bare, unpassivated (001) surface of the C54 polymorph of TiSi<sub>2</sub>, N atom (bonded to H, and to 2 Si and 2 Ti of the surface) of intact adsorbed NH, surface concentration Γ = 0.64 nm⁻²
functional: r2SCAN+rVV10
remark: the thin slab distorts; the surface is metastable, as it has a lower form
nitrogen–hydrogen bond length: 1.02 Å
minimum N–Si bond distance to the substrate: 1.83 Å
longest adsorbate–surface N–Si bond: 1.84 Å
minimum N–Ti bond distance to the substrate: 2.44 Å
longest adsorbate–surface N–Ti bond: 2.53 Å
height h above the top non-H atom of the adsorbate-free slab: 0.8 Å

Si(100)-(2×1), with one NH2 and one H on each dimer, and every NH2 on the same side of the row, surface N atom (bonded to H and Si, and to C of the adsorbate; level with the adsorbate-free surface's top heavy atom) beside reacted CF2 (turned into CHF2 (with H from the slab, on N)), coverage 0.85 per nm²
functional: r2SCAN+rVV10
remark: other products may be lower
nitrogen–hydrogen bond length: 1.01 Å
nitrogen–silicon bond length: 1.76 Å
N–C(ads) bond length: 1.38 Å

α-cristobalite SiO2(101) with 4.9 single silanols per nm², N atom (in a molecule with no bond to the surface; bonded to H and 2 C; accepting an H bond from O) of intact adsorbed HNEt2, coverage 0.61 per nm²
functional: r2SCAN+rVV10
remark: at best metastable, as a reacted form is lower
nitrogen–hydrogen bond length: 1.02 Å
nitrogen–carbon bond length: 1.47 Å
H···A hydrogen-bond length (accepted from O): 1.58 Å
height h above the top non-H atom of the adsorbate-free slab: 1.7 Å